a-InGaO (In:Ga = 1:2), O atom (neighbours Ga at 1.87 Å (which has 5 O), Ga at 1.88 Å (5 O), In at 2.07 Å (6 O); 3.24 Å from the defect) at an O vacancy holding one H (charge +1; as H on metal; the missing O was bonded to 2 In and 1 Ga; nearest metals Ga at 1.9 Å, In at 2.7 Å, Ga at 3.0 Å, Ga at 3.2 Å and In at 3.2 Å)
functional: HSE06 on r2SCAN geometries
remark: such values missed their lab check; a learned potential made the glass
¹⁷O quadrupolar coupling constant C_Q: 4.52 MHz
quadrupole asymmetry parameter η: 0.38

amorphous In-Ga-Zn oxide (In:Ga:Zn = 2:3:1), O atom (bonded to 1 In and 2 Ga; 3.47 Å from the defect) at an O vacancy holding two H (charge 0; as two H on metals; the missing O was bonded to 1 In and 2 Ga; nearest metals Ga at 1.8 Å, In at 2.2 Å, Ga at 2.4 Å, Ga at 3.4 Å and Ga at 3.8 Å)
functional: LAK on r2SCAN geometries
remark: such values missed their lab check; a learned potential made the glass
¹⁷O quadrupolar coupling constant C_Q: 4.67 MHz